DFT results

Calculations on CuInGeS4 in I-4 with PBEsol yield a lattice constant a of 5.502 angstrom, a length of lattice vector c of 10.05 angstrom, a crystal density of 4.139 g/cm^3 and a mean nearest-neighbour distance of 2.280 angstrom. Measurements on CuInGeS4 (tetragonal) find a density of 4.09 g/cm³ (calculated from X-ray cell).
With PET-OMat-S (machine-learned potential), we obtain for MgBiS2I in C2/m a volume per atom of 26 Å³ per atom.